DFT results

## short-circuited Ir(111)/Hf₀.₅Zr₀.₅O₂(111)/Ir(111) capacitor with the film in the ferroelectric Pca2_1 phase, 6 cation planes thick, ordered alloy, fcc Ir strained to fit the film, abrupt single-domain model, polarization counted from cubic fluorite, with 1/2 F added for each outermost cation at its top interface, polarized away from the top interface, at the interface that the polarization points away from
r2SCAN+rVV10 results
remark: not checked against measurements
Δz_max of the film's O beyond its outermost cations: 1.97 Å

## TiN/o-HfO₂/TiN stack in short circuit ((001)-oriented Pca2_1 film, Ti-terminated (111) electrodes), 8 cation planes thick, rock-salt TiN strained to fit the film, abrupt single-domain model, polarization counted from cubic fluorite, with 1/2 O removed and 1/2 F added for each outermost cation at its top interface, polarized away from the top interface, at the interface that the polarization points away from
r2SCAN+rVV10 results
remark: not checked against measurements
Δz_max of the film's O beyond its outermost cations: 1.65 Å